Computed values

formula  symmetry  functional  remark  result
Co5Si  P-62m  PET-OMat-S (machine-learned potential)  without LO-TO splitting  top zone-centre optical mode 334 cm⁻¹
rhombohedral NbCoSi  R-3m  r²SCAN  -  elastic stiffness coefficient c33 301.5 GPa; elastic stiffness coefficient c44 87.31 GPa; Poisson's ratio (Hill) 0.298; polycrystalline P-wave velocity 6.757 km s⁻¹; polycrystalline transverse sound velocity 3.624 km s⁻¹; Debye temperature from elastic constants 487.4 K